PBEsol on HSE06 geometries gives a vacancy–hydrogen defect pair (V_Ge–H_i) in diamond-cubic germanium in No. 227 (at the measured lattice, charge -2, spin 1/2, about Cs symmetry, nucleus: Ge with 4 Ge at 2.46 to 2.52 Å, 4.47 Å from the atom with the most spin, mean of 2 alike) (remark: probably depends on the cell's size; sensitive to the k-mesh; the isotropic part lacks core polarization) an isotropic ⁷³Ge hyperfine coupling a of -4.87 MHz and an axial ⁷³Ge hyperfine coupling b (A∥ = a + 2b) of -0.77 MHz.